| Crystal | Case | Method | Shortest Cl–Mg bond length, q = -1 [Å] |
|---|---|---|---|
| periclase (MgO) | interstitial Cl (Cl$_{\mathrm{i}}$) | DFT-HSE06 | 2.16 |